Calculations on the aqueous cleavage of the In-O bond of In(OH)2(H2O)-OGa(OH)2(H2O) (a cluster model of an oxide of In, Ga, Zn or Sn, such as IGZO or ITO) by H2O2 (keeping its O-O bond) (3 further explicit waters, etchant at 1 mol/L, a path on which the metal first binds the new group) with ωB97M-V/SMD//B3LYP-D4 (remark: this method missed its lab check; includes the metal's uptake of water; the metal may hold too few waters; forms with a further bridge, which can be much lower, were left out) yield a free energy of the product complex with respect to the isolated reactants at 25 °C of -25.7 kJ mol⁻¹.
Calculations on an O atom (bonded to 3 Ga; 2.80 Å from the defect) at an O vacancy holding two H (charge 0; as two H on metals; the missing O was bonded to 3 Ga; nearest metals Ga at 1.8 Å, Ga at 2.1 Å, Ga at 2.2 Å, Ga at 3.1 Å and Zn at 3.4 Å) in amorphous Ga-Zn-O with Ga:Zn = 5:1 with r2SCAN (remark: not checked against measurements; a learned potential made the glass; with the core hole its sign may differ) yield an O 1s BE shift (initial state only) vs. mean O BE of the defect-free film of 0.23 eV and an initial-state ΔBE(O 1s) vs. the same atom without the defect of 0.24 eV.
Calculations on the reaction O-H* + O-Pd(acac)* → (O)2Pd* + Hacac (later ligand exchange; following O-H* + Pd(acac)2 → O-Pd(acac)* + Hacac; the grafted Pd is bonded to one O and one OH of the surface) on amorphous SiO2 with 4.1 OH per nm² (1.45 nm² cell) with rev-vdW-DF2//r²SCAN+rVV10 (remark: not checked against measurements; one patch of a glass that a learned potential made; the initial surface has a lower form) yield a reaction energy to the separated products, at the best site found of 2.69 eV.
Calculations on the HI adsorbate on Mo(110) precovered with acetylacetonate (acac) at an areal density of 2.3 nm⁻² (1.75 nm² cell, acac: acetylacetonate) with rev-vdW-DF2 (remark: the layer has a lower arrangement that the search missed) yield a smallest bond length between I of the adsorbate and Mo of the surface of 2.89 angstrom and an intra-adsorbate I–H bond length of 1.71 angstrom.
With r²SCAN+rVV10, we obtain for an unsupported (111) nanosheet comprising 3 cationic layers of m-ZrO2 (P21/c) (49 Å² surface cell, 4 × (one O swapped for 2 F) on each of the top and bottom faces) (remark: not checked against measurements) an in-plane surface stress τ in the direction of the 7.33 Å cell vector (positive in tension) of 0.04 N/m, a surface stress σs perpendicular to the 7.33 Å cell vector (negative if compressive) of 1.44 N/m and a magnitude of the surface shear stress along the 7.33 Å cell edge of 0.82 N/m.
Calculations on pyridine adsorbed on bare amorphous Al2O3 (intact molecule, surface coverage 0.90 nm^-2) with r²SCAN+rVV10 (remark: one small patch, and a learned potential made the glass; a bond of the surface opens) yield a Bader net charge on the adsorbed molecule or its fragments of 0.03 e and a vacuum energy level shift on adsorption of -1.66 eV.
With HISS, we obtain for interstitial F in amorphous In-Ga oxide (In:Ga = 1:5) (remark: a learned potential made the glass; not checked against measurements; a lower hop is often missed; one hop doesn't show how mobile it is) a σ(Ea) over sites, lowest single hop of F, q = -1 of 0.47 eV.
With RPBE on r²SCAN geometries, we obtain for Pd_i diffusion in tantalum nitride TaN (space group P-62m) (remark: not checked against measurements; may not be converged with the cell's size) a transition-state solution energy of Pd, highest saddle, vs. elemental bulk Pd of 10.34 eV.
With r²SCAN with semicore states, we obtain for an In atom (bonded to 7 O at 2.10 to 2.39 Å) in amorphous In-Ga-Zn oxide (In:Ga:Zn = 3:2:1) (defect-free, quenched sample 6) (remark: such values missed their lab check, which had only other elements; a learned potential made the glass) a ¹¹⁵In NQCC (C_Q) of 206 MHz.
With r2SCAN, we obtain for a Ga atom (bonded to 4 O; 3.23 Å from the defect) at interstitial H (charge +1; as a hydroxyl; nearest metals Ga at 2.4 Å, Ga at 2.5 Å, In at 3.0 Å, Ga at 3.2 Å and Ga at 3.3 Å) in amorphous In-Ga-O with In:Ga = 1:2 (remark: not checked against measurements; a learned potential made the glass; includes a lasting rearrangement of the glass; without the cell's charged background, about 0.2 eV higher per unit of positive charge; with the core hole its sign may differ) a Ga 1s BE shift (initial state only) vs. mean Ga BE of the defect-free film of 0.02 eV and an initial-state ΔBE(Ga 1s) vs. the same atom without the defect of 0.03 eV.
With LAK on r²SCAN geometries, we obtain for CdTe (F-43m) with Al on 3.12% of the Cd sites (4.5×10²⁰ cm⁻³) (periodic array of neutral dopants, at the undoped r2SCAN+rVV10 lattice, no spin-orbit coupling) (remark: not checked against measurements) a Fermi velocity relative to that of the undoped band, corrected for supercell zone folding of 0.97, an unfolded spectral weight at the Fermi level of 90 %, an Al-derived fraction of the band at the Fermi level EF of 4.7 % and a projected weight of the undoped band on the atom to be replaced, at the Fermi surface of 1.4 %.
Calculations on Cu substituting for Au at the (111) coherent twin boundary in Au (space group Fm-3m) with r²SCAN (VASP) (remark: this method missed its lab check; no larger than its uncertainty) yield a change in fault energy per 1% of sites, estimated for a dilute random solid solution of -0.1 mJ/m².